First-principles data

* In2Al3P5 (I-4m2), at 3 GPa: DFT-HSE06 (remark: without LO-TO splitting) top zone-centre optical mode 471 cm-1
* orthorhombic Br3F (Cmc21): r²SCAN+D3(BJ) (remark: without LO-TO splitting) top zone-centre optical mode 451 cm-1
* wolframite-type MgWO4 (P2/c), +1.6% biaxial strain in the (001) plane, other dimensions held: DFT-PBEsol (remark: without LO-TO splitting) top zone-centre optical mode 882 cm-1 [measured: unstrained MgWO4 (wolframite, P2/c): highest zone-centre phonon 916.8 cm⁻¹ (highest Raman-active mode (Ag); infrared modes not listed, Raman spectroscopy)]
* tetragonal CuAuZnGeSe4 (I-4): DFT-r2SCAN (remark: without LO-TO splitting) top zone-centre optical mode 244 cm-1